First-principles data

DFT (PBEsol) gives lithium tellurite (Li<sub>2</sub>TeO<sub>3</sub>) [#150] an effective mass of electrons of 1.30 m_e.
r2SCAN meta-GGA gives InAl<sub>5</sub>P<sub>6</sub> [#146] an effective mass of electrons of 0.33 m_e.
DFT (PBEsol) predicts that In<sub>2</sub>GaN<sub>3</sub> [#164] (remark: doubtful) has an effective mass of electrons of 0.22 m_e.
SOGGA gives BeHg<sub>3</sub>TeS<sub>3</sub> [#160] an effective mass of electrons of 0.08 m_e.